DFT results

Al/Cu(110) (single adatom, 3% biaxial compression) was studied in transition-state theory on PBEsol with r2SCAN+rVV10's prefactor (remark: not checked against measurements; the adatom is metastable, as it's lower once it enters or rearranges the surface; the prefactor is assumed, and may be tenfold off; only a scale, as the barrier is under 3 kT), where its single-path hopping rate in the most favorable direction at 400 °C equals 5.7e+11 s⁻¹.
An O atom (bonded to 3 Ga and 1 Zn; to 2 Ga and 1 Zn without the defect; 3.58 Å from the defect) at interstitial H (charge -1; as a hydroxyl; nearest metals Ga at 2.5 Å, Zn at 2.5 Å, Ga at 2.6 Å, Ga at 2.7 Å and Ga at 2.9 Å) in amorphous Ga-Zn-O with Ga:Zn = 5:1 was studied in HSE06 on r2SCAN geometries (remark: such values missed their lab check; a learned potential made the glass; metals trap two of the electrons), where its electric quadrupole coupling constant C_Q of the O-17 nucleus equals 2.81 MHz.